First-principles data

When the reaction CH4* → CH3* + H* on Si-terminated IrSi(011) (axes b < a < c) precovered with 8.9 CH3 per nm² (1.57 nm² cell) is calculated with harmonic transition-state theory on r²SCAN+rVV10//rev-vdW-DF2 (remark: the same calculation in rev-vdW-DF2 missed its lab check on clean surfaces' barriers; the layer has a lower arrangement that the search missed; counts from the reactant's rearranged layer; the top may be too high, as its layer is in a higher form than the reactant's), the 300 °C reverse rate constant per site at unit coverages, log10(k/s⁻¹) is -0.6 and the log10 of the reactive uptake coefficient at 300 °C, excluding site blocking by the layer is -18.0.

When Si dangling bond with two N and one O back bonds near the Si(001)/Si2N2O interface (3.4 Å into the amorphous Si2N2O from interface 2, total charge 0, reaction: Si• + HF → Si-F + H) is calculated with HISS (remark: one path at one site in one model; the released atom ends up bonded, not free; an end point may not be fully relaxed; the path dips below its start; the reactants have a lower arrangement; not checked against measurements), the ΔE = E_final − E_initial is -1.22 eV.

When the v_O–Ga_Zr center in monoclinic zirconium(IV) oxide (charge -2, spin 1/2, on the O site with 3 Zr at a mean 2.09 Å, about C1 symmetry, nucleus: Zr with 7 O at 2.09 to 2.27 Å, 3.36 Å from the atom with the most spin) is calculated with PBEsol on HSE06 geometries (remark: hardly checked against measurements for such a metal; much of the isotropic part may be the PAW potential's error; the isotropic part is numerically unsure by about 3 MHz; the orbital term is left out, and may be large; the isotropic part lacks core polarization), the ⁹¹Zr isotropic hyperfine coupling constant is 11.5 MHz.

When the point defect Os_Ti in rutile titanium(IV) oxide (net spin 1 μB at charge +3 and 2 μB at charge +2) is calculated with HSE06 (remark: depends on the cell's size; such barriers missed their lab check, and real ones can be far lower), the Marcus barrier for conduction-band electron capture by the +3 charge state is 0.70 eV.

We ran r²SCAN+rVV10 on the etch step (*Ge)2Ge(OH)2 + HF(g) → (*Ge)GeF(OH)2 + *GeH (HF breaking the Ge-Ge back bond; once the site has reacted with 1 H2O) on hydrogen-passivated Ge(100)-2×1 surface with one hydrogen atom on each dimer atom (1.28 nm² cell) (remark: its k-points omit Γ, so the gap may be too wide) and found that its pre-reaction highest occupied energy level of the slab with respect to vacuum is -4.94 eV and its position of the slab's lowest empty level prior to reaction, with the vacuum level set to zero is -3.51 eV.

We ran r²SCAN with semicore states on an O atom (bonded to 2 In and 2 Zn at 2.03 to 2.23 Å) in In-Ga-Zn oxide (amorphous, 3:2:1 metal atomic ratio) (defect-free, quenched sample 5) (remark: such values missed their lab check; a learned potential made the glass) and found that its oxygen-17 quadrupolar coupling C_Q is -3.48 MHz.

We ran PBEsol on HSE06 geometries on the Cr_i–Ga_Si center in elemental silicon-I (charge +1, spin 2, about Cs symmetry, nucleus: Si with 4 Si at 2.33 to 2.36 Å, 4.88 Å from the atom with the most spin) (remark: the isotropic part lacks core polarization) and found that its ²⁹Si isotropic hf coupling (Axx + Ayy + Azz)/3 is -7.16 MHz and its silicon-29 dipolar hyperfine coupling constant (A∥ − A_iso)/2 is -0.96 MHz.

We ran r²SCAN+rVV10//rev-vdW-DF2 on the reaction Zr(cyclo[C(CH3)CHCCHCH])* → Zr* + cyclo[C(CH3)CHCCHCH]* on Al-terminated D023-ZrAl3(110) (remark: this method puts whole depositions too far uphill) and found that its energy of reaction with all species adsorbed separately is 1.75 eV.

When a metal with a share of the trapped electrons at interstitial H (charge -1; with two electrons trapped on metals) in amorphous In-Ga-Zn oxide (In:Ga:Zn = 1:1:2) is calculated with LAK on r²SCAN geometries (remark: such values missed their lab check, which had only other elements; a learned potential made the glass; most sites may ionize in a larger cell; some sites aren't minima in HSE06; most sites include a lasting rearrangement of the glass; most sites are probably less stable than at charge +1), the mean magnitude of the ¹¹⁵In quadrupolar coupling constant C_Q over 29 sites where that atom is In is 290 MHz, the smallest absolute ¹¹⁵In quadrupole coupling constant C_Q among 29 sites where the atom is In is 86 MHz, the ¹¹⁵In nuclear quadrupole coupling constant C_Q (absolute value, maximum over 29 indium sites) is 420 MHz, the ¹¹⁵In C_Q magnitude std. dev. (1σ, 29 In sites) is 97 MHz, the 9-site mean of the magnitude of C_Q = eQV_zz/h for In-115 bound to 3 O is 323 MHz and the 14-site mean of the magnitude of C_Q = eQV_zz/h for In-115 bound to 4 O is 296 MHz.

When Al(CH3) on the Al-precovered (14.3 atoms nm⁻²), Al/Co-terminated CoAl(110) surface (0.91 nm² cell) is calculated with rev-vdW-DF2, the shortest bond between an Al atom of the adsorbate and an Al atom of the surface is 2.84 angstrom, the intra-adsorbate Al–C bond length is 1.98 angstrom and the intra-adsorbate C–H bond length is 1.10 angstrom.

When free-standing 2H-MoSe2 ML with Zr at one Mo site and an H atom adsorbed beside it is calculated with r²SCAN+rVV10+SOC (remark: the same atoms are lower as another defect; such values missed their lab check), the trap level Et − Ev (0/−) is 0.47 eV, the trap depth Ec − Et (0/−) is 0.99 eV and the CTL (0/-1) w.r.t. vacuum is -5.01 eV.

When the reaction O-SiH2(NEt2)* + NH3 → O-SiH(NH2)(NEt2)* + H2 (co-reactant's ligand exchange; following O-H* + SiH2(NEt2)2 → O-SiH2(NEt2)* + HNEt2; the grafted Si is bonded to one O of the surface) on α-cristobalite SiO2(101) with 4.9 single silanols per nm² (1.63 nm² cell) is calculated with HSE06-D3(BJ)//r²SCAN+rVV10 with a ωB97M-V cluster correction (remark: r2SCAN+rVV10 missed its lab check on barriers; a higher saddle may lie on the way), the activation energy from the adsorbed state is 1.55 eV, the ΔE‡ relative to separated reactants is 0.85 eV and the Ea,rev (from adsorbed products) is 1.62 eV.